According to PET-OMat-S (machine-learned potential), Ba₂FeNiF₈ (space group Cm) has a bulk modulus B0 of 57 GPa.
At the r²SCAN level, Ta₂SiC (space group P4/mmm) shows a bulk modulus B0 of 223 GPa.
At the PET-OMat-S (machine-learned potential) level, YSc7N8 (space group C2/m) shows a bulk modulus B0 of 187 GPa.
At the GGA-PBE level, Ga₃BP₄ (space group P4̄3m) shows a bulk modulus B0 of 91 GPa.
According to MACE-MPA-0 (machine-learned potential), titanium orthosilicate (space group Cmmm) has a bulk modulus B0 of 248 GPa.
According to GGA-PBEsol, Ga₂Al₂PNSb₂ (space group P2) has a bulk modulus B0 of 73 GPa.
At the GGA-PBEsol level, Hf2RuNi (space group P4/mmm) shows a bulk modulus B0 of 181 GPa.
At the GGA-PBEsol level, SnGe₂SiO₈ (space group P1̄) shows a bulk modulus B0 of 233 GPa.
At the PET-OMat-S (machine-learned potential) level, In₂Ga₃AlSbAs₅ (space group Cm) shows a bulk modulus B0 of 52 GPa.
According to MACE-MPA-0 (machine-learned potential), TaNb₂Ru₉ (space group P3̄m1) has a bulk modulus B0 of 254 GPa.
At the GGA-PBEsol level, YTh (space group P4/mmm) shows a bulk modulus B0 of 51 GPa.
At the PET-OMat-S (machine-learned potential) level, TiPtSi₂ (space group Pmn2₁) shows a bulk modulus B0 of 161 GPa.